First-principles data

orthorhombic Ni₃Cu (space group Cmmm), neutral nickel-site vacancy (next to 4 Cu and 8 Ni), 32-atom supercell / GGA-PBEsol / average displacement of first-nearest-neighbor atoms away from the defect site -0.022 Å / largest atomic shift in the host crystal 0.047 Å
monoclinic CdSnGe₂O₆ (space group C2/c), (001) slab, 7.9 Å thick / HSE06 hybrid DFT / calculated E_g (direct) 2.443 eV
tetragonal FePd₃ (space group I4/mmm), (100) slab, 5.8 Å thick / HSE06 hybrid DFT / calculated energy band gap 0.00 eV; vs measured: bulk FePd3 (Pm-3m): band gap 0 eV (a metal, no gap)
orthorhombic Ca₂LaAlN (space group Cmmm) / GGA-PBEsol / volume per atom 23.6 A^3/atom
La3Pt2Zn4 (space group C2/m) / N12 / D(E) averaged from about 0.4 eV below to about 0.4 eV above E_F 0.828 states/eV per atom
tetragonal LaAu₂Ag₂ (space group I4/mmm), (100) slab, 10.0 Å thick / r2SCAN meta-GGA / workfunction 3.53 eV
Na2TlAs (space group P21/m), (010) surface, 4.5 Å film / GGA-PBEsol / E_surf 0.38 J/m²
orthorhombic Hf₃Zr₂Mn (space group Cmmm), (100) slab, 4.9 Å thick / TM / D(E) averaged from about 0.2 eV below to about 0.2 eV above E_F 1.298 states/eV per atom
Ga3Al4P6As (space group Cm), Si substituting for Ga (site 1 of 3), 1 in 9 / HSE06 hybrid DFT (remark: doubtful: it includes the strain energy of another functional's geometry) / substitutional energy 1.83 eV
triclinic Ge₆S₃SeTe₂ (space group P1), substitutional bismuth on the tellurium site (site 1 of 2), 1 out of 4 / DFT-LDA / substitutional energy 0.91 eV
YRhPt2 (space group P4/mmm), neutral Pt vacancy, 32-atom cell, from the pure elements / r²SCAN+SOC (remark: doubtful: it includes the strain energy of another functional's geometry) / ΔE_f 1.99 eV
monoclinic Tl₂Se₅ (space group C2/m), (010) slab, 12.3 Å thick / HSE06 hybrid DFT / calculated E_g (direct) 1.135 eV
rhombohedral Ag₆Cu (space group R3̄m) / PET-MAD-S 1.6 (machine-learned potential) / elastic modulus C44 28.69 GPa / Hill-averaged Poisson ratio 0.339 / polycrystalline longitudinal elastic wave velocity v_l 3.683 km s⁻¹ / transverse elastic wave velocity in the polycrystal 1.817 km s⁻¹ / Debye temperature derived from elastic moduli 238.0 K
tetragonal Zr₂Al₃ (space group P4/m), (110) slab, 9.4 Å thick / r2SCAN meta-GGA / mean nearest-neighbour distance 2.831 Å / extent of the slab's atomic coordinates along the surface normal 8.398 Å / minimum nearest-neighbour distance 2.723 Å
cubic MgCd₃Te₄ (space group Pm3̄m) / GGA-PBEsol / D(E) averaged from about 0.4 eV below to about 0.4 eV above E_F 0.416 states/eV per atom / mixing energy relative to CdTe and MgTe in the Fm3̄m structure 7.552 meV/atom
Sc4Pd5Ag (space group P4/mmm), (110) surface, 9.3 Å film / GGA-PBEsol / calculated energy band gap 0.00 eV